Simulation summary

* iron ditelluride in No. 205: DFT (r2SCAN) incompressibility 35 GPa
* Tb3Ni4As4 in Immm: DFT (r2SCAN) formation enthalpy -1.0 eV per atom
* BiScSe3 in No. 11: hybrid DFT (HSE06) calculated lowest direct bandgap 1.90 eV, calculated fundamental gap including spin–orbit effects 0.84 eV
* Li2ThTe3 in No. 12: r2SCAN+rVV10 crystal density 5.92 g cm⁻³, ΔE vs. competing phases 6 meV/atom, cohesive energy of the solid 4.12 eV per atom
* ZrCuSi2 in P4/nmm, (111) surface: RPBE DFT (RPBE) adsorption energy for H* -0.46 eV, DFT (RPBE) adsorption energy for N* -0.23 eV, RPBE adsorption energy of H relative to that of N -0.227 eV
* Cu2CdGeTe4 in I-42m, (112) surface: DFT (r2SCAN) (remark: may be polar) surface energy per unit area 0.4 J m-2
* Co10GaB3 in Fm-3m, interstitial C: DFT (r2SCAN) (remark: with one B atom pushed out of its site) relaxation volume Ω_rel of an interstitial carbon atom 0.6 Å^3
* Y4Sb3Se in No. 65: DFT (r2SCAN) crystal density 5.83 g cm⁻³, ΔE vs. competing phases 4 meV/atom, cohesive energy of the solid 4.90 eV per atom, D(EF) 0.24 per eV per atom
* La2Bi4O9 in No. 14: DFT (r2SCAN) formation enthalpy -2.1 eV per atom
* Mg8Mn3O11 in No. 166, (10-122) surface plane: HSE06, as a correction to r2SCAN+U+rVV10 ionisation energy calculated with HSE06 4.54 eV, electron affinity χ of the lowest-energy surface calculated with HSE06 0.39 eV
* MgAgAs-type LuNiSb: DFT (r2SCAN) incompressibility 106 GPa
* CaMo2O4 in No. 119: DFT (r2SCAN) net magnetic moment μ 0.0 μB per atom